Calculated properties

HfPbSi4N8 in R3m / DFT-PBEsol / energy of mixing from HfSi2N4 and PbSi2N4 in the R3m structure: 47.73 meV/atom